DFT results

Si substituting for Ir at the metastable form of the coincidence interface of IrAl(110) with O-terminated α-quartz SiO2(0001), most stable site, one solute atom per 1.27 nm², matched at 10:6 surface cells, rotated by 0°, SiO2 strained by 1.4% and -0.6% by DFT-r2SCAN (remark: an idealized interface, with no sites tried inside the SiO2; the partner has distorted; the clean interface may be only metastable; the host has moments that may be an artifact) => distance from the Si solute to the nearest Ir atom 2.47 Å, distance from the Si solute to the nearest Al atom 2.94 Å, Bader charge on the Si solute atom 0.89 e, Voronoi cell volume of the Si solute 16.9 Å³